Q: What does PW91 give for rhombohedral ZnSiO<sub>3</sub> (space group #155)?
A: The mean electronic relative permittivity is 3.841.